Computed values

Compound & Symmetry & Method & Remark & Volume [Å³ per atom] \\
\hline
bcc TeF6 & Im-3m & HSE06+D3 & doubtful: two programs disagree under rev-vdW-DF2 & 18.3 \\